Calculated properties

Formula  Symmetry  System  Functional  Result
Cs3MgCl5  I4/mcm  -  SevenNet-l3i5+D3(BJ) (machine-learned potential)  elastic modulus C44 9.81 GPa; Poisson's ratio from the Hill-averaged bulk and shear moduli 0.265; longitudinal wave velocity of the polycrystalline aggregate 2.701 km/s; polycrystalline shear wave velocity 1.528 km/s; elastic-constant Debye temperature T_D 155.0 K
CsCl-type RuSi  Pm-3m  -  WC  D(E) averaged from about 0.2 eV below to about 0.2 eV above E_F 0.123 states/eV per atom
WSnS4  Imma  +1% uniaxial strain along [010]  r2SCAN  maximum distance from Sn to its first-shell neighbors 2.646 angstrom; strain averaged over the two transverse directions -0.204 %
Na3As-type Na3P  -  -  HSE06@PBE  calculated band gap 1.15 eV